First-principles data

At the WC level, Mg_Si^× (site 2 of 3) in Mg3GeSi4N8 in C2 (32-atom supercell, elemental reference states) (remark: doubtful: it includes the strain energy of another functional's geometry) shows a formation energy of 0.65 eV. At the PBEsol level, Vac_C^× in RbLaSiC4N8 in I-4 (30-atom supercell, elemental reference states) shows a formation energy of 2.78 eV. According to LDA, Vac_O^× (site 4 of 4) in Na4TiO4 in P-1 (36-atom supercell, elemental reference states) has a formation energy of 5.94 eV. At the r2SCAN+SOC level, Vac_Sr^× in SrLaGe4 in I-4m2 (30-atom supercell, elemental reference states) (remark: doubtful: it includes the strain energy of another functional's geometry) shows a formation energy of 3.01 eV.